orthorhombic ordered Zr0.25Ti0.75N (Cmmm, no. 65) was studied in DFT-r2SCAN, where its rms group velocity of electrons at the Fermi energy equals 6.94 10⁵ m/s, its plasma frequency ωp along a equals 7.14 eV, its unscreened plasma frequency along b equals 7.14 eV and its ωp (E ∥ c) equals 7.01 eV.
Within DFT-r2SCAN, tetragonal Sr4Cd3Tl (I4/mmm, no. 139) is found to have an rms group velocity of electrons at the Fermi energy of 5.94 10⁵ m/s, a plasma frequency ωp along a of 3.94 eV, an unscreened plasma frequency along b of 3.94 eV and an ωp (E ∥ c) of 3.97 eV.
tetragonal Os2AuBe3 (P4/mmm, no. 123) was studied in DFT-r2SCAN, where its rms group velocity of electrons at the Fermi energy equals 6.35 10⁵ m/s, its plasma frequency ωp along a equals 7.82 eV, its unscreened plasma frequency along b equals 7.82 eV and its ωp (E ∥ c) equals 3.51 eV.
Mo3Ru (Pm-3n) was studied in DFT-r2SCAN, where its rms group velocity of electrons at the Fermi energy equals 3.85 10⁵ m/s, its plasma frequency ωp along a equals 5.04 eV, its unscreened plasma frequency along b equals 5.04 eV and its ωp (E ∥ c) equals 5.04 eV.
Within DFT-r2SCAN, monoclinic Ba4PbBi3O12 (C2/m, no. 12) is found to have an rms group velocity of electrons at the Fermi energy of 6.12 10⁵ m/s, a plasma frequency ωp along a of 1.95 eV, an unscreened plasma frequency along b of 2.21 eV and an ωp (E ∥ c) of 2.70 eV.
hexagonal MgVB4 (P6/mmm, no. 191) was studied in DFT-r2SCAN, where its rms group velocity of electrons at the Fermi energy equals 5.78 10⁵ m/s, its plasma frequency ωp along a equals 4.05 eV, its unscreened plasma frequency along b equals 4.05 eV and its ωp (E ∥ c) equals 3.07 eV.
tetragonal Ti5Nb3 (P4/mmm, no. 123) was studied in DFT-r2SCAN, where its rms group velocity of electrons at the Fermi energy equals 2.40 10⁵ m/s, its plasma frequency ωp along a equals 3.42 eV, its unscreened plasma frequency along b equals 3.42 eV and its ωp (E ∥ c) equals 2.70 eV.
orthorhombic BaPt2Al (Pnma, no. 62) was studied in DFT-r2SCAN, where its rms group velocity of electrons at the Fermi energy equals 5.80 10⁵ m/s, its plasma frequency ωp along a equals 3.17 eV, its unscreened plasma frequency along b equals 4.83 eV and its ωp (E ∥ c) equals 3.13 eV.
Within DFT-r2SCAN, orthorhombic Ta2Pd (Fmmm, no. 69) is found to have an rms group velocity of electrons at the Fermi energy of 5.42 10⁵ m/s, a plasma frequency ωp along a of 6.93 eV, an unscreened plasma frequency along b of 4.92 eV and an ωp (E ∥ c) of 5.31 eV.
Fe2P-type Pt2Ge was studied in DFT-r2SCAN, where its rms group velocity of electrons at the Fermi energy equals 7.51 10⁵ m/s, its plasma frequency ωp along a equals 3.77 eV, its unscreened plasma frequency along b equals 3.77 eV and its ωp (E ∥ c) equals 5.11 eV.
Within DFT-r2SCAN, orthorhombic Ti2B3 (Cmcm, no. 63) is found to have an rms group velocity of electrons at the Fermi energy of 4.59 10⁵ m/s, a plasma frequency ωp along a of 3.57 eV, an unscreened plasma frequency along b of 3.65 eV and an ωp (E ∥ c) of 4.62 eV.
Within DFT-r2SCAN, GaTa4Te4Se4 (F-43m) is found to have an rms group velocity of electrons at the Fermi energy of 0.69 10⁵ m/s, a plasma frequency ωp along a of 0.55 eV, an unscreened plasma frequency along b of 0.55 eV and an ωp (E ∥ c) of 0.55 eV.
Hf3Rh (I-42m) was studied in DFT-r2SCAN, where its rms group velocity of electrons at the Fermi energy equals 1.44 10⁵ m/s, its plasma frequency ωp along a equals 1.52 eV, its unscreened plasma frequency along b equals 1.52 eV and its ωp (E ∥ c) equals 2.21 eV.
Within DFT-r2SCAN, rhombohedral NbMo4 (R-3m, no. 166) is found to have an rms group velocity of electrons at the Fermi energy of 8.43 10⁵ m/s, a plasma frequency ωp along a of 7.25 eV, an unscreened plasma frequency along b of 7.25 eV and an ωp (E ∥ c) of 7.47 eV.
L10 NiCu (P4/mmm, no. 123) was studied in DFT-r2SCAN, where its rms group velocity of electrons at the Fermi energy equals 4.44 10⁵ m/s, its plasma frequency ωp along a equals 6.53 eV, its unscreened plasma frequency along b equals 6.53 eV and its ωp (E ∥ c) equals 6.17 eV.
Within DFT-r2SCAN, hexagonal SrAlGe (P-6m2, no. 187) is found to have an rms group velocity of electrons at the Fermi energy of 6.38 10⁵ m/s.